With BEEF-vdW on rev-vdW-DF2 geometries, we obtain for an ordered monolayer of the alkyne C10H18 (R-C≡CH → RCC* + ½ H2, R = octyl) on bare Ni(111) (4.81 molecules per nm², 1 per cell) (remark: not checked against measurements; uncertain by about 0.2 μB) an adsorbate-induced shift in the spin moment of the FM slab of -1.1 μB per molecule.